{"compound": "amorphous indium zinc tin hafnium oxide (Zn/(In+Zn+Sn+Hf) = 0.22, Sn/(In+Zn+Sn+Hf) = 0.18, Hf/(In+Zn+Sn+Hf) = 0.09)", "method": "r2SCAN+rVV10", "remark": "a learned potential made the glass", "density [g/cm³]": 6.896, "Young's modulus [GPa]": 107.615, "mean coordination of the cations": 5.455, "mean bond length [Å]": 2.106, "formation energy [eV/atom]": -1.944}
{"compound": "amorphous Sb47Te53", "method": "r2SCAN+rVV10", "remark": "a learned potential made the glass", "harmonic heat capacity (100 K) [J/(g K)]": 0.169, "harmonic heat capacity (150 K) [J/(g K)]": 0.185, "harmonic heat capacity (200 K) [J/(g K)]": 0.191, "harmonic heat capacity (250 K) [J/(g K)]": 0.194, "harmonic heat capacity (300 K) [J/(g K)]": 0.196, "harmonic heat capacity (400 K) [J/(g K)]": 0.197}
{"compound": "amorphous Si3N4", "system": "Zr on Si's site, mean over sites", "method": "HSE06", "remark": "this method missed its lab check in oxides; a learned potential made the glass", "vertical level above valence band (charge -1 to 0) [eV]": 2.40, "vertical level below conduction band (charge -1 to 0) [eV]": 1.85}
{"compound": "amorphous In84Sn6Ga5Zn5 oxide", "method": "r2SCAN", "remark": "a learned potential made the glass", "static dielectric constant": 16.686}
{"compound": "amorphous Te-Si-Sb-Sn (29 at.% Si, 9 at.% Sb and 8 at.% Sn, balance Te)", "method": "r2SCAN with HSE06's shift", "remark": "a learned potential made the glass; this method failed a lab check: Tauc gap, between like materials", "calculated Tauc gap [eV]": 0.920}
{"compound": "amorphous Si50H33N17 at 1.855 g/cm³", "method": "r2SCAN+rVV10", "remark": "a learned potential made the glass", "Cahill-Pohl minimum thermal conductivity at 300 K [W/(m K)]": 1.0, "Cahill-Pohl minimum thermal conductivity at high temperature [W/(m K)]": 1.2, "longitudinal speed of sound [km/s]": 6.12, "transverse speed of sound [km/s]": 3.62}
{"compound": "amorphous Ta₂O₅", "system": "interstitial H, site-averaged", "method": "HSE06", "remark": "this method failed its lab check; a learned potential made the glass", "transition level above valence band (+1/-1) [eV]": 4.16, "transition level below conduction band (+1/-1) [eV]": 0.73}
{"compound": "amorphous HfAlSiON (26.9 at.% Hf, 6.7 at.% Al, 5.9 at.% Si, 30.3 at.% O and 30.3 at.% N)", "method": "r2SCAN+rVV10", "remark": "a learned potential made the glass", "Cahill-Pohl minimum thermal conductivity at 300 K [W/(m K)]": 0.98, "Cahill-Pohl minimum thermal conductivity at high temperature [W/(m K)]": 1.1, "longitudinal speed of sound [km/s]": 5.20, "transverse speed of sound [km/s]": 2.73}